Compound, Symmetry, Theory, Enthalpy of mixing ΔH_mix from the P-1 end members Cu2Mo2O7 and Cu2W2O7 [meV/atom]
Cu4Mo3WO14, P1, PET-MAD-S 1.6 (machine-learned potential), -0.106